Simulation summary

r2SCAN+U run on TiGeVO6 in Pna21, no. 33 finished: enthalpy of formation = -2.54 eV per atom
r²SCAN run on CuAl2Si2As5 in C2, no. 5 finished: enthalpy of formation = -0.30 eV per atom
r²SCAN run on Sr2Al3 in Fdd2, no. 43 finished: TDDFT absorption depth at 30.4 nm = 55.6 nm, TDDFT absorption depth at 58.4 nm = 36.1 nm, reflectance at a wavelength of 30.4 nm from time-dependent density functional theory = 0.46 %, reflectance at a wavelength of 58.4 nm from time-dependent density functional theory = 0.50 %
Boltzmann equation in r2SCAN, with Cs's mass set to 300 run on Cs2ZnTe2 in Ibam, no. 72, temperature: 300, mass of: Cs, mass: 300.0 finished: coherence fraction κC/(κP + κC) at 300 K from r2SCAN BTE calculations with one element's mass modified = 7.24 %, relative weight of four-phonon processes in the scattering of heat-conducting phonons at 300 K after changing the mass of one atomic species (r2SCAN Boltzmann transport) = 10.8 %, mean free path Λ50 at which the normalized cumulative κ_lat reaches 0.5 (r²SCAN BTE, one element's mass modified, T = 300 K) = 32.1 nm, BTE-calculated LTC along the a axis at 300 K using r2SCAN with one element assigned a different mass = 0.51 W/(m K), b-axis lattice thermal conductivity at 300 K (BTE, r2SCAN) with the atomic mass of one element changed = 0.33 W/(m K), r²SCAN Boltzmann transport lattice thermal conductivity κ_lat along c at 300 K with an artificial mass for one element = 1.17 W/(m K)